First-principles data

ordered Zn0.5Cd0.25Hg0.25S0.75Se0.25 (space group Amm2) was studied in LDA, where its lowest optical phonon frequency at Γ (imaginary shown as negative) equals 28.33 cm^-1.